Rh7Pt5 intermetallic (C2/m), Au(Rh) (next to 5 Pt and 7 Rh), 1 in 21 by HSE => substitution energy 0.82 eV